First-principles data

## 2×1 reconstruction of Ge(100) saturated with one H per dimer atom, compared against amorphous SiO₂ carrying 4.1 OH per nm², initial uptake of SiH3Cl with no inhibitor, gas-phase precursor at a pressure of 10 Pa
transition-state theory on optB88-vdW//r²SCAN+rVV10 (no better than guessing on published processes) results
remark: r2SCAN+rVV10 missed its lab check on sticking probabilities; first steps on ideal surfaces, not a film's selectivity; one patch of a glass that a learned potential made; the slab has a lower form; this approach missed its lab check on selectivity
log10 relative uptake rate (H-terminated Ge vs. SiO₂, 400 °C): -4.2
log10 relative uptake rate (H-terminated Ge vs. SiO₂, 500 °C): -3.4
log10 relative uptake rate (H-terminated Ge vs. SiO₂, 600 °C): -2.8